Task: estimate the PW91 result for MgSnH3 (space group Cmcm) (on the lattice of MgTiH3).
Answer: electronic density of states near the Fermi level (within about 0.2 eV) 0.216 states/eV per atom

Task: estimate the DFT (PBEsol) result for Hf₃TiN₄ (space group Pm-3m).
Answer: electronic density of states near the Fermi level (within about 0.2 eV) 0.372 states/eV per atom